First-principles data

We ran transition-state theory on HSE06-D3(BJ)//r2SCAN+rVV10 on the reaction C-H* + RuO4 → C-(RuO4·H)* at a full inhibitor layer of HCOOH (bound by HCOOH + OH* → CHO2* + H2O; 1.4 per nm²), less one molecule per cell, on methylated amorphous SiO$_2$ with 2.8 × 10¹⁴ Si-CH$_3$/cm² and 1.4 × 10¹⁴ OH/cm² (SiOCH model) (at a gas pressure of 10 Pa, in a 1.45 nm² simulation cell) (remark: not checked against measurements; one patch of a glass that a learned potential made; the product can fall back, so it assumes a further step that takes 1 s; the slab may have a lower form; with estimated vibrations) and found that its common logarithm of the net per-site reaction rate in s⁻¹ at 150 °C, competition from other reactions ignored is -7.1, its common logarithm of the net per-site reaction rate in s⁻¹ at 250 °C, competition from other reactions ignored is -5.7 and its common logarithm of the net per-site reaction rate in s⁻¹ at 350 °C, competition from other reactions ignored is -4.8.